Calculated properties

* cubic molybdenum (Im-3m), cleavage along a (100) plane doped with Cd at Mo sites, Cd coverage 2.52 atoms nm⁻² or 1 per 4 primitive 1×1 cells, no net cell charge, cleavage through a 1.58 Å interlayer gap: r2SCAN+rVV10 on r2SCAN geometries (remark: the same calculation in r2SCAN missed its lab check; r2SCAN probably overstates the clean faces' magnetism) E_seg per Cd atom (bulk → relaxed cleavage surface, negative values weaken cohesion) -3.07 eV, change in relaxed work of separation ΔW_sep/W_sep,0 relative to the pure crystal -16.5 %